Calculated properties

compound, case, method, remark, average distance from Mo to its nearest neighbors [Å], distance of Mo from the ideal lattice position [Å], magnetic moment per dopant atom [Bohr magnetons], mean NN distance dNN of the replaced atom (undoped host) [Å], direction-averaged linear strain of the lattice at zero stress [%], fractional lattice constant change divided by dopant number density [Å³]
"Mo-doped In2O3 (Ia-3, 4.8×10²⁰ cm⁻³, 1.56% of In sites substituted)", "q = 0 dopants repeated periodically, site bonded to 6 O, r2SCAN lattice constants of the undoped host, site point group -3", r2SCAN meta-GGA, "not checked against measurements; another form is close in energy, and other methods may prefer it", 2.105, 0.00, 2.59, 2.183, -0.010, -0.21